HSE run on C-type AlP3O9 (space group Cc) finished: theoretical bandgap energy = 7.99 eV
Boltzmann equation in the hybrid HSE06 run on double perovskite Sr₂InNbO₆ (space group P2₁/c) finished: HSE06 BTE fraction of phonon thermal conductivity arising from intermode tunneling at room temperature = 14.16 %, ratio of maximum to minimum directional lattice thermal conductivity at room temperature from the Boltzmann transport equation with HSE06 = 1.09, smallest principal value of the HSE06 BTE lattice thermal conductivity tensor at room temperature = 3.50 W/m-K, avg. phonon linewidth/frequency (300 K, BTE, HSE06) = 3.15 %, average lattice thermal conductivity at room temperature (HSE06) = 3.66 W/m-K